First-principles data

* a-Si₃N₄ surface bearing 4.3 NH₂ groups and 4.3 NH groups per nm², reaction N-H* + MoCl5 → N-MoCl4* + HCl at a full inhibitor layer of CF3C2H4SH (bound by CF3C2H4SH + NH2* → C3H4SF3* + NH3; 3.4 per nm²), 1.16 nm² cell: optB88-vdW//r2SCAN+rVV10 (remark: not checked against measurements; from a constrained structure, not a true saddle; its edge-sharing tetrahedra may be unusually reactive; one patch of a glass that a learned potential made; the slab has a lower form) energy of the transition state with respect to the separated reactants 0.53 eV, E_a from the adsorbed state 1.32 eV, change in transition-state energy due to the inhibitor (inhibited − uninhibited, most favorable site on each) 1.55 eV